crystal  space group  case  functional  remark  work function [eV]
Hf2Ti2C3N  R-3m  (11-20) surface, 7.9 Å film  r²SCAN  -  3.62
dihafnium silicide (Hf₂Si)  -  (10-10)-oriented film, approx. thickness 12 Å, Zr instead of the outermost Hf  HSE12s  -  3.73
Sc₂NO  No. 15  (110) facet, film thickness 9.5 Å  PBEsol  -  3.30
La₃P₂S  No. 164  (11-20) facet, film thickness 6.3 Å  WC  -  2.63
TaW₆  No. 148  (10-10) facet, film thickness 10.3 Å  PBEsol  -  4.61
LaScP2  R-3m  (11-20) surface, 11.9 Å film  HSE06  -  3.74
Hf₂Zr₃C₂N₃  No. 139  (110) facet, film thickness 9.2 Å  N12  -  2.38
ZrVSb  -  (100) film, about 8 Å thick (on the ordered crystal's own axes)  HSE06  -  4.18
Ti2Ni  -  (101) film, about 14 Å thick ({310} on the underlying cubic axes), with Nb for the outermost Ti  vdW-DF3-opt2  -  3.87
Sr₆Pt₂Pd  -  (10-10)-oriented film, approximately 13 Å thick, indexed in the ordered unit cell, with Cu on the outermost Pt sites  HSE06  -  2.63
WV3Se8  -  neutral Se vacancy (site 4 of 4) in a sheet, 36-atom cell  v2-sregTM  doubtful  5.29
HfNbCSn  No. 164  (11-20) facet, film thickness 4.9 Å  SG4  -  3.45